[DFT-r2SCAN] Sc2In2Al3N7 in R3m, -2% biaxial strain in the (0001) plane: strain perpendicular to the (0001) plane = 0.749 %